Computed values

r2SCAN+rVV10 run on Rb2NaIn3Te6 (P-3m1) finished: modulus of rigidity (G) = 17 GPa, E-modulus = 44 GPa